DFT results

formula & space group & system & functional & remark & result \\
\hline
Pt$_{2}$AgZn & Pmmm & (100)-plane biaxial strain: +1% & optB88-vdW & - & density of electronic states g(E) within roughly 0.2 eV on either side of the Fermi level 0.351 states/eV per atom; mean Fermi speed 7.713 10⁵ m/s; energy difference ΔE with respect to the unstrained lattice 2.082 meV/atom; direction-averaged in-plane stress σ$_{ip}$ (positive for tension) 1.913 GPa \\
YbZrWO6 & P4mm & on the lattice of YbTiWO6 & LDA+U & doubtful & density of electronic states g(E) within roughly 0.2 eV on either side of the Fermi level 0.056 states/eV per atom \\